| Crystal | System | Functional | Remark | Stable charge across the gap of orthorhombic Hf0.5Zr0.5O2 [e] |
|---|---|---|---|---|
| O vacancy with added F near the interface of orthorhombic Hf0.5Zr0.5O2(100) on amorphous Al2O3 | 0.0 Å into the amorphous Al2O3 from interface 1 | DFT (r2SCAN) | one site in one model; shallow levels aren't counted | 1 |